{"formula": "Li2ThCl6", "sg": "P-31m", "xc": "hybrid DFT (HSE06)", "ω_max(Γ) in HSE06 without LO-TO splitting [cm^-1]": 296, "HSE06 I_IR of the most intense line [km/mol per formula unit]": 1601, "volume-normalised total infrared band strength at the HSE06 level [km/mol per Å³]": 13.05, "relative contribution of the most intense peak to the total infrared intensity at the HSE06 level [%]": 55, "frequency ω of the mode with the highest IR intensity at the HSE06 level [cm^-1]": 165}
{"formula": "PbTiO3 (lead titanate)", "sg": "R-3", "xc": "HSE06+D3", "ω_max(Γ) in HSE06 without LO-TO splitting [cm^-1]": 718, "relative contribution of the most intense peak to the total infrared intensity at the HSE06 level [%]": 37, "HSE06 I_IR of the most intense line [km/mol per formula unit]": 2793, "volume-normalised total infrared band strength at the HSE06 level [km/mol per Å³]": 101.91, "observed": "PbTiO3 (tetragonal, P4mm): highest zone-centre phonon = 794 cm⁻¹ (single crystal, A1(LO3) mode, Raman)"}
{"formula": "Fe4Ti2O9", "sg": "Cc", "xc": "hybrid DFT (HSE06)", "ω_max(Γ) in HSE06 without LO-TO splitting [cm^-1]": 751, "HSE06 I_IR of the most intense line [km/mol per formula unit]": 1286, "volume-normalised total infrared band strength at the HSE06 level [km/mol per Å³]": 126.39, "relative contribution of the most intense peak to the total infrared intensity at the HSE06 level [%]": 7}
{"formula": "SrHf4N6", "sg": "Cmcm", "xc": "hybrid DFT (HSE06)", "ω_max(Γ) in HSE06 without LO-TO splitting [cm^-1]": 871, "HSE06 I_IR of the most intense line [km/mol per formula unit]": 7232, "volume-normalised total infrared band strength at the HSE06 level [km/mol per Å³]": 149.41, "relative contribution of the most intense peak to the total infrared intensity at the HSE06 level [%]": 34, "frequency ω of the mode with the highest IR intensity at the HSE06 level [cm^-1]": 269}
{"formula": "Ga2AlN3", "sg": "Cmc21", "xc": "hybrid DFT (HSE06)", "ω_max(Γ) in HSE06 without LO-TO splitting [cm^-1]": 724, "HSE06 I_IR of the most intense line [km/mol per formula unit]": 1657, "volume-normalised total infrared band strength at the HSE06 level [km/mol per Å³]": 86.58, "relative contribution of the most intense peak to the total infrared intensity at the HSE06 level [%]": 29}
{"formula": "AgGaCr4S8", "sg": "F-43m", "xc": "hybrid DFT (HSE06)", "ω_max(Γ) in HSE06 without LO-TO splitting [cm^-1]": 404, "HSE06 I_IR of the most intense line [km/mol per formula unit]": 2293, "volume-normalised total infrared band strength at the HSE06 level [km/mol per Å³]": 14.30, "relative contribution of the most intense peak to the total infrared intensity at the HSE06 level [%]": 62, "frequency ω of the mode with the highest IR intensity at the HSE06 level [cm^-1]": 355}
{"formula": "CrBO3", "sg": "R-3c", "xc": "hybrid DFT (HSE06)", "ω_max(Γ) in HSE06 without LO-TO splitting [cm^-1]": 1283, "dS/dΩ of the strongest Raman line with ω > 50 cm⁻¹ (HSE06) [10⁻⁹ per cm and steradian]": 113.8, "HSE06-calculated total Raman efficiency S_tot for shifts above 50 cm⁻¹ without LO lines [10⁻⁹ per cm and steradian]": 157.8, "HSE06 area fraction of the strongest peak in the Raman spectrum [%]": 72, "HSE06 Raman shift of the most intense line [cm^-1]": 1283}
{"formula": "chalcopyrite silver indium sulfide", "xc": "HSE06+D3", "ω_max(Γ) in HSE06 without LO-TO splitting [cm^-1]": 346, "dS/dΩ of the strongest Raman line with ω > 50 cm⁻¹ (HSE06) [10⁻⁹ per cm and steradian]": 2391.0, "HSE06 area fraction of the strongest peak in the Raman spectrum [%]": 67, "HSE06-calculated total Raman efficiency S_tot for shifts above 50 cm⁻¹ without LO lines [10⁻⁹ per cm and steradian]": 3586.1, "HSE06 Raman shift of the most intense line [cm^-1]": 291}
{"formula": "AuSiP", "sg": "R3m", "xc": "HSE06+D3", "ω_max(Γ) in HSE06 without LO-TO splitting [cm^-1]": 585, "dS/dΩ of the strongest Raman line with ω > 50 cm⁻¹ (HSE06) [10⁻⁹ per cm and steradian]": 650.1, "HSE06 area fraction of the strongest peak in the Raman spectrum [%]": 35, "HSE06-calculated total Raman efficiency S_tot for shifts above 50 cm⁻¹ without LO lines [10⁻⁹ per cm and steradian]": 1873.7}
{"formula": "LiGdTe2", "sg": "R-3m", "xc": "hybrid DFT (HSE06)", "ω_max(Γ) in HSE06 without LO-TO splitting [cm^-1]": 205}
{"formula": "Cu2SnTeSe2", "sg": "Cmc21", "xc": "HSE06+D3", "ω_max(Γ) in HSE06 without LO-TO splitting [cm^-1]": 259, "relative contribution of the most intense peak to the total infrared intensity at the HSE06 level [%]": 25, "HSE06 I_IR of the most intense line [km/mol per formula unit]": 129, "volume-normalised total infrared band strength at the HSE06 level [km/mol per Å³]": 3.64, "frequency ω of the mode with the highest IR intensity at the HSE06 level [cm^-1]": 180}
{"formula": "Li2Zn3Ti6O16", "sg": "P21", "xc": "hybrid DFT (HSE06)", "ω_max(Γ) in HSE06 without LO-TO splitting [cm^-1]": 763, "HSE06 I_IR of the most intense line [km/mol per formula unit]": 1930, "volume-normalised total infrared band strength at the HSE06 level [km/mol per Å³]": 106.06, "relative contribution of the most intense peak to the total infrared intensity at the HSE06 level [%]": 6}